Simulation summary

formula & space group & method & atomic volume [A^3/atom] \\
\hline
TaNbAsSb & #44 & PBE & 19 \\